First-principles data

Crystal & Space group & Case & Functional & Largest shift of a host atom [Å] \\
\hline
AlGaInSb₃ & #44 & neutral interstitial antimony, calculated in a cell of 30 atoms & DFT (PBEsol) & 1.602 \\